Task: estimate the r2SCAN+rVV10 result for a surface Co atom (bonded to H and 9 Co; level with the adsorbate-free surface's top heavy atom; one of 4 alike) beside the adsorbed product of the step SiH3* → SiH2* + H* (earlier: SiH4 dissociates at its bond to H) on adsorbate-free Co(0001) (coverage 1.19 per nm²) (remark: the product may have lower forms).
Answer: bonded Co–H distance 1.78 angstrom, shortest Co–Co bond 2.41 angstrom and longest Co-Co bond distance 2.48 angstrom